MS-B86bl gives a thin (100)-oriented layer of Ru4Ir4Co (with a thickness of about 8 Å, orientation given in the ordered crystal's own axes) (remark: doubtful) a work function Φ of 4.46 eV. PBEsol predicts that BaAgCrTe3(010) (P2_1/m) (8.5 Å thin film) has a mean distance to the closest neighbouring atom of 2.765 Å, a film thickness t from the outermost nuclear positions of 7.088 Å and a minimum atomic pair distance r_min of 2.542 Å. PBEsol gives Pt2PdNi6 (P4_2/mnm) an aggregate shear-wave velocity V_S of 2.711 km s⁻¹ and a Debye temperature from elastic constants of 394.7 K. HSE06 gives LaZnF5 (C2/c) a computed largest eigenvalue gap in the neighborhood of the Fermi level of 7.563 eV and a computed occupied-unoccupied gap of 7.563 eV. MACE-MPA-0 (machine-learned potential) predicts that Lu2SnTe (I-42d) has an average volume per atom of 40.0 A^3/atom. TM gives a neutral Mg vacancy (next to 6 Mg and 8 Rh) in Mg3TiRh4 (R-3m) (32 atoms per supercell) a density of states N(E) averaged over approximately E_F ± 0.4 eV of 0.463 states/eV per atom. HSE06 predicts that a neutral Pt-on-Al antisite in LaPt2Al3 (P6/mmm) (36-atom cell, from the pure elements) (remark: doubtful: it includes the strain energy of another functional's geometry) has an E_f of -0.44 eV. PBEsol predicts that Ti substituting for Nb in Cs2AgNbSe4 (Fddd) (1 in 4) has a max. atomic spin moment m_s of 0.088 μB. HSE06 gives the neutral Al self-interstitial in In5AlAs6 (P-1) (36 atoms per supercell, pure elements as reference) (remark: doubtful: it includes the strain energy of another functional's geometry) an E_f of -0.86 eV. rev-vdW-DF2 gives a neutral C vacancy in NbV2C2 (R-3m) (35 atoms per supercell, pure elements as reference) (remark: doubtful: it includes the strain energy of another functional's geometry) an E_f of 1.55 eV. PBEsol gives Hf3TaRh2(110) (P4/mmm) (4.6 Å thin film) a γ_surf of 1.92 J/m^2. HSE06 predicts that Hf5Mn4Ru(110) (P4/mmm) (6.7 Å thin film) (remark: doubtful: it includes the strain energy of another functional's geometry) has a γ_surf of 1.78 J/m^2. PBEsol gives CsTlTe (P3m1) a K_0 of 15 GPa. SG4 gives the (11-20) surface of MgCd4Te5 (R3m) (4.6 Å film) an IP of 5.40 eV. HSE06 gives a neutral C vacancy (site 1 of 6) in VSiC2 (P3m1) (48 atoms per supercell, pure elements as reference) (remark: doubtful: it includes the strain energy of another functional's geometry) an E_f of 1.40 eV. r²SCAN gives Se incorporated on the P sublattice (site 3 of 4) in Ga2Al5P4As3 (R3m) (on 1 of 16 sublattice sites) a substitution energy E_sub of 0.82 eV. HSE06 gives a neutral Rh vacancy in La4RhGa3 (Pmm2) (32 atoms per supercell, pure elements as reference) (remark: doubtful: it includes the strain energy of another functional's geometry) an E_f of 2.12 eV. rVV10 predicts that Pb incorporated on the Sn sublattice (next to 6 Se) in TaSn2SSe5 (P3m1) (on 1 of 8 sublattice sites) has a density of states N(E) averaged over approximately E_F ± 0.4 eV of 0.332 states/eV per atom. r²SCAN predicts that Ge incorporated on the vanadium sublattice in aluminum vanadate (AlVO4) (C2/m) (on 1 of 6 sublattice sites) has a total spin magnetic moment of the cell of 0.999 μB and a max. atomic spin moment m_s of 0.655 μB. MS-B86bl gives the (001) surface of Sc3SeS2 (Immm) (5.6 Å film) a work function Φ of 2.47 eV. GW (G0W0 from r²SCAN) predicts that Sc2CrO6 (I-42m) has an E_onset (α = 10 μm⁻¹) of 4.300 eV, a reflectance at 589 nm of 15.26 %, a refractive index n (λ = 589 nm) of 2.282, an extinction coefficient k at 589 nm of 0.000, a refractive index n (λ = 193 nm) of 1.817 and an extinction coefficient k at 193 nm of 1.163. r²SCAN predicts that TiRhPtAu(100) (I-4m2) (9.9 Å thin film) has a γ_surf of 2.16 J/m^2. optB86b-vdW predicts that Bi incorporated on the Cr sublattice in cubic Laves phase TaCr2 (on 1 of 16 sublattice sites) has a density of states N(E) averaged over approximately E_F ± 0.4 eV of 0.981 states/eV per atom. LDA gives a neutral Cu vacancy in CrPt6Cu (Fm-3m) (32-atom cell, from the pure elements) (remark: doubtful: it includes the strain energy of another functional's geometry) an E_f of 1.77 eV. HSE12s gives ordered Zr0.5Ti0.5Fe(110) (P4/mmm) (8.5 Å thin film) a computed band gap E_g of 0.00 eV. HSE06 gives TlInF3(110) (C2/m) (12.5 Å thin film) an electron affinity χ of 2.93 eV. LDA predicts that Te incorporated on the S sublattice (site 3 of 5) in ordered HfSnS2.5Se1.5 (Pm) (doped with 10% tellurium) has a computed occupied-unoccupied gap of 0.106 eV. MACE-MPA-0 (machine-learned potential) gives Ca2Pd2Ga (C2/c) an average volume per atom of 22.0 A^3/atom. rSCAN gives LaPd4Al2 (I4/mmm) a density of states N(E) averaged over approximately E_F ± 0.4 eV of 0.412 states/eV per atom. vdW-DF2 gives Au incorporated on the Zn sublattice (site 2 of 3) in La2Zn4Al3Si (C222) (on 1 of 12 sublattice sites) (remark: doubtful: it includes the strain energy of another functional's geometry) a substitution energy E_sub of -0.69 eV. PBEsol predicts that Ga2AlSb3(100) (Cmc2_1) (13.0 Å thin film) has an IP of 4.73 eV. HSE06 predicts that Ba2CdBi2(100) (Cmc2_1) (5.0 Å thin film) has a γ_surf of 0.49 J/m^2.